First-principles data

GaAs0.5625Sb0.4375/Al0.5Ga0.5As on AlAs0.75Sb0.25(001) was studied in HSE06+SOC, where its band offset CBM(Al₀.₅Ga₀.₅As) − CBM(GaAs₀.₅₆₂₅Sb₀.₄₃₇₅) equals 0.261 eV, its band offset VBM(GaAs₀.₅₆₂₅Sb₀.₄₃₇₅) − VBM(Al₀.₅Ga₀.₅As) equals 0.623 eV, its calculated band gap of GaAs₀.₅₆₂₅Sb₀.₄₃₇₅ equals 0.796 eV and its calculated band gap of Al₀.₅Ga₀.₅As equals 1.68 eV.